Computed values

Task: estimate the HSE06 result for amorphous Sb15Se74.8S10.2 (at.%) (remark: a learned potential made the glass; the network and its density may be an artifact of the potential).
Answer: theoretical Eg excluding tail states 2.118 eV